First-principles data

GaMnSe2Br (No. 10); PBE (remark: not the ground state; doubtful: it includes the strain energy of another functional's geometry); formation energy -0.34 eV per atom
ordered ScIn0.5Ga0.5S3 (No. 164); PBE; formation energy -1.02 eV per atom
BaLiP (No. 187); PET-MAD-S 1.6 (machine-learned potential); formation energy -1.08 eV per atom
ZrSi2 (Cmcm); PBEsol (remark: doubtful: it includes the strain energy of another functional's geometry); formation energy -0.76 eV per atom; vs observed: formation enthalpy = -162 kJ/mol
PbSnO2 (No. 31); LDA (remark: doubtful: it includes the strain energy of another functional's geometry); formation energy -1.33 eV per atom
ordered Cd0.5Hg0.25Zn0.25Se (No. 156); PBE; formation energy -0.51 eV per atom
ordered In0.5Ga0.5N (No. 166); r2SCAN+D3(BJ)-ATM+SOC (remark: doubtful: it includes the strain energy of another functional's geometry); formation energy -0.03 eV per atom
spinel In2MgO4 (No. 227); LDA (remark: doubtful: it includes the strain energy of another functional's geometry); formation energy -2.08 eV per atom
TaSiCSn (No. 156); rev-vdW-DF2 (remark: doubtful: it includes the strain energy of another functional's geometry); formation energy 0.55 eV per atom
VWZr2O8 (No. 65); optB88-vdW (remark: doubtful: it includes the strain energy of another functional's geometry); formation energy -3.02 eV per atom
Mg6S3SeTe2 (No. 156); LDA; formation energy -1.21 eV per atom
AlAgLi2N2 (No. 31); PBE; formation energy -0.41 eV per atom
ordered W0.25Mo0.75Se0.25Te1.75 (No. 6); vdW-DF2 (remark: doubtful: it includes the strain energy of another functional's geometry); formation energy 0.06 eV per atom
Al3Co3WTi (No. 115); PBEsol; formation energy -0.20 eV per atom
hexagonal FeTe (No. 194); MACE-MPA-0 (machine-learned potential) (remark: doubtful: it includes the strain energy of another functional's geometry); formation energy 0.04 eV per atom
Ni2FeW3B (No. 227); PBE; formation energy -0.04 eV per atom
YNaF2I2 (No. 160); SevenNet-l3i5+D3(BJ) (machine-learned potential); formation energy -2.53 eV per atom
Al4Se3S (Cm); PET-OMat-S+D3(BJ) (machine-learned potential); formation energy -0.71 eV per atom
Al2Ga2GeO8 (No. 12); MACE-MPA-0 (machine-learned potential); formation energy -2.40 eV per atom
SnHf3S8 (No. 121); PET-OMAD-S (machine-learned potential); formation energy -1.16 eV per atom
NbPbAsO6 (No. 149); SCAN; formation energy -1.93 eV per atom
ordered Na0.5Li0.5Se (No. 164); PBEsol; formation energy -0.82 eV per atom
ordered PbS0.5Se0.5 (No. 38); SevenNet-l3i5 (machine-learned potential) (remark: doubtful: it includes the strain energy of another functional's geometry); formation energy -0.50 eV per atom
ordered Zr0.5Hf0.5N (No. 59); RPBE (remark: doubtful: it includes the strain energy of another functional's geometry); formation energy -1.56 eV per atom
Mg2SnSiAs4 (I-4); PBEsol; formation energy -0.28 eV per atom
Nb3Ta4C7 (No. 160); vdW-DF-C09 (remark: doubtful: it includes the strain energy of another functional's geometry); formation energy -0.73 eV per atom
YAuH2O4 (Pm); SevenNet-0 (machine-learned potential); formation energy -1.43 eV per atom
Sn2Co2CuAg3 (No. 115); LDA (remark: doubtful: it includes the strain energy of another functional's geometry); formation energy 0.14 eV per atom
AgNd2LiAs4 (No. 115); PET-OMat-S (machine-learned potential); formation energy -0.91 eV per atom
ordered In0.5Ga0.5Te (No. 108); PET-MAD-S 1.6 (machine-learned potential) (remark: doubtful: it includes the strain energy of another functional's geometry); formation energy -0.37 eV per atom
Al3Cu (No. 12); PBEsol; formation energy -0.05 eV per atom
MgZn2O3 (C222); PBE; formation energy -1.84 eV per atom